crystal, space group, case, functional, remark, calculated band-gap energy [eV], experiment
(010) orthorhombic RuHfSi surface, Pnma, 8.1-Å-thick slab, HSE06 hybrid DFT, -, 0.0, -
tetragonal KTO, P4mm, -, DFT-LDA, -, 2.0, "KTaO3 (perovskite, Pm-3m): band gap = 3.5 eV"
TaPd3, -, "(10-10) film, about 14 Å thick ({10-10} on the underlying hexagonal axes)", HSEsol, -, 0.0, -
rhombohedral Sc2SbS, R-3m, -, DFT-LDA, -, 0.0, -
C3NH5Br, P-1, -, HISS, -, 5.3, -
orthorhombic Ti4Zr2HfSc, Amm2, -, DFT (PBEsol), -, 0.0, -
K5H3F2, C2/m, "(010) surface, 7.7 Å film", PBEsol+D3, doubtful, 3.3, -
(110) monoclinic strontium pyroniobate surface, C2/m, 5.6-Å-thick slab, HSE06 hybrid DFT, -, 5.4, "bulk Sr2Nb2O7 (phase not stated): band gap = 3.9 eV (indirect, with tail to 3.4 eV, photoelectrolysis quantum efficiency)"
(11-20) trigonal CuNi3Ca2Si2 surface, P3m1, 9.9-Å-thick slab, DFT (PBEsol), -, 0.0, -
SrLa4Pt4, -, "(100) film, about 10 Å thick (on the ordered crystal's own axes)", HISS, -, 0.0, -
(100) monoclinic InPS2Se2 surface, C2, 8.8-Å-thick slab, HSE12s, -, 2.5, -
Zn2ZrGe2, Cmcm, "(100) surface, 7.6 Å film", HSE06 hybrid DFT, -, 0.0, -